monoclinic NbVO5 (Cm), (010) facet, film 9.3 angstroms in thickness by SCAN → electron affinity (EA) 5.08 eV
SbVO4 (I-4m2), (100) surface, 3.9 Å film by PBEsol → electron affinity (EA) 4.34 eV
tetragonal HfO2, (100) facet, film 8.9 angstroms in thickness by r2SCAN → electron affinity (EA) 1.55 eV [observed: HfO2 (phase not stated): electron affinity 2.5 eV]
orthorhombic SnSi3 (Fmm2), (010) facet, 19.2 Å slab, dangling bonds saturated with H by PBEsol → electron affinity (EA) 3.97 eV
3C-SiC (F-43m), (110) facet, 6.2 Å slab, dangling bonds saturated with H by HSE06@PBE → electron affinity (EA) 2.31 eV
monoclinic GeSi2N4 (P2_1/m), (010) facet, film 4.4 angstroms in thickness by HSE06@PBE → electron affinity (EA) 4.86 eV
rhombohedral B2NP (R3m), (11-20) facet, film 5.8 angstroms in thickness by HSE06 → electron affinity (EA) 3.78 eV
orthorhombic K3Na2Cl5 (Immm), (100) facet, film 6.2 angstroms in thickness by PBEsol → electron affinity (EA) 1.69 eV
TiNbO4 (P-421m), (100) surface, 9.5 Å film by PBE → electron affinity (EA) 4.64 eV
ScH2Cl (P6/mmm), (11-20) surface, 7.1 Å film by r2SCAN → electron affinity (EA) 4.12 eV
trigonal AlGa2As3 (P3m1), (11-20) facet, film 10.0 angstroms in thickness by LDA → electron affinity (EA) 4.33 eV
trigonal In2GaAlN4 (P3m1), (11-20) facet, film 5.1 angstroms in thickness by LDA → electron affinity (EA) 4.88 eV